Calculated properties

According to DD-PBE0 on HSE06 geometries, the N_O–Mg_Hf center in hafnium oxide (HfO₂) [Pca2₁] (charge +2, spin 1/2, on the O site with 3 Hf at a mean 2.10 Å, about C1 symmetry, nucleus: Hf with 7 O at 2.08 to 2.28 Å, 3.02 Å from the atom with the most spin) (remark: the electron may be partly the host's own; the isotropic part lacks core polarization) has an isotropic hyperfine coupling constant of ¹⁷⁷Hf of 32.8 MHz and a dipolar ¹⁷⁷Hf hyperfine coupling constant T (A∥ = a_iso + 2T) of 3.19 MHz.